Simulation summary

Crystal & Symmetry & System & Method & Remark & Result & experiment \\
\hline
ferroelectric LiNbO$_{3}$ & R3c & uniaxial strain ∥ [1$\bar{1}$00]: -3% & AM05 & - & calculated smallest direct gap 3.441 eV & unstrained LiNbO3 (R3c): smallest direct gap = 3.8 eV (single crystal, optical absorption) \\
CsRbScTlCl$_{6}$ & F$\bar{4}$3m & - & rev-vdW-DF2 & - & calculated band gap 3.30 eV & - \\
Mg5ZnO6 & P31m & - & GGA-PBEsol & - & hole mass (harmonic mean over directions) 1.153 m_e & - \\
AlBiSc$_{2}$O$_{6}$ & R32 & - & MACE-MPA-0 (machine-learned potential) & - & shear modulus (Hill average) 36.36 GPa; Young's modulus (Hill average) 100.1 GPa; elastic constant C11 241.0 GPa; elastic constant C12 145.5 GPa; elastic constant C13 81.06 GPa; elastic constant C33 165.0 GPa & - \\
HfTaSe2Te2 & Cm & - & GGA-PBE & doubtful: the average over energy may be far from the value at the Fermi level itself, and can even change the other way & density of states within about 0.4 eV of the Fermi level 0.472 states/eV per atom & - \\
MgGe$_{2}$ZrO$_{5}$ & P3m1 & - & r²SCAN+rVV10 & - & mean electron effective mass 0.68 electron masses & - \\
CaInCrF$_{6}$ & P321 & - & PBE+U & - & formation energy -3.16 eV per atom & - \\
GeSi$_{7}$ & P$\bar{4}$3m & - & GGA-PBE & - & formation energy 0.01 eV per atom & - \\
Ni$_{4}$GeSi$_{3}$ & Pm & uniaxial strain ∥ [010]: +2% & PW91 & - & density of states within about 0.2 eV of the Fermi level 0.294 states/eV per atom & - \\
Fe$_{3}$Rh & R$\bar{3}$m & - & r²SCAN & - & net magnetic moment 2.33 μB per atom & Fe0.75Rh0.25 (alloy): saturation moment per atom = 2.39 μB (0 K) \\
Fe$_{5}$Co$_{4}$Pd & P4/mmm & - & EAM (force field) & doubtful: it relaxed to a cell whose proportions differ from the given one's by over 8% & lowest optical phonon at the zone centre (negative if imaginary) 81.34 cm⁻¹ & - \\
β-Sb$_{2}$Te$_{3}$ & - & pressurized to 0.5 GPa & PBE+D3(BJ) & - & longest distance from Sb to its first shell of neighbours 3.269 Å; change in volume -1.501 % & - \\
YScO$_{3}$ & P2/m & biaxial ε$_{∥}$ = +0.5%, (001) plane & PET-OMAD-S+D3(BJ) (machine-learned potential) & - & volume 11.9 Å³ per atom & - \\
NaLaZr2O6 & P4/mmm & - & SevenNet-l3i5 (machine-learned potential) & - & volume 14.4 Å³ per atom & - \\
Tl$_{2}$In$_{2}$IClBr$_{2}$ & P4mm & - & GGA-PBE & - & hole mass (harmonic mean over directions) 0.434 m_e & - \\
CrMoO$_{6}$ & P4mm & cell parameters taken from WMoO$_{6}$ & GGA-PBEsol & doubtful & mean distance to the nearest neighbour 1.750 Å; mean distance from the Cr site to its 5 nearest neighbours 1.795 Å & - \\